Simulation summary

B2 NiTi in Pm-3m / rSCAN / mean density of states in a window of roughly ±0.2 eV centred on E$_{F}$: 1.246 states/eV per atom / mean Fermi speed: 3.648 10⁵ m/s
fluorite-type PbF$_{2}$ / BLYP / static ε$_{r}$: 32.7 [measured: static permittivity = 29.3 (cubic)]
TaW$_{3}$Se$_{8}$ in Pmm2 / PBE+D3(BJ) / first-shell Se bond distance (max.): 2.578 Å
PdNi$_{2}$ in C2/c / PET-OMat-S (machine-learned potential) / average volume per atom: 12.4 Å³/atom
fluorite-type CoSi$_{2}$, +0.8% biaxial strain in the (001) plane / GFN1-xTB (tight binding) / lowest zone-center optical phonon frequency (negative if imaginary): 294.6 1/cm
ordered Hf$_{0.5}$Ti$_{0.5}$O$_{2}$ in P$\bar{4}$m2 / HSE06 hybrid DFT / computed E$_{g}$: 3.89 eV [measured: Hf0.5Ti0.5O2 (orthorhombic, Pbcn): optical gap = 3.42 eV (film, annealed, indirect allowed transition, XPS Hf:Ti 0.38:0.62, optical absorption)]
MgCd3Te4 in P3m1, +3% uniaxial strain along [11-20], other dimensions held / LAK / computed E$_{g}$: 1.46 eV
NbMo$_{2}$WSe$_{8}$ in Pmm2, +0.75% biaxial strain in the (010) plane / r2SCAN+D3(BJ) / mean density of states in a window of roughly ±0.4 eV centred on E$_{F}$: 0.304 states/eV per atom / strain energy E$_{s}$: 1.646 meV/atom / average in-plane stress (tensile positive): 1.613 GPa